DFT results

At the DFT-HSE06 level, YBiO2Se (space group Cmcm) (-1.2% biaxial strain in the (100) plane) shows a distance from O to its farthest first-shell neighbor of 2.258 angstrom and a lattice strain perpendicular to the (100) planes of 0.648 %.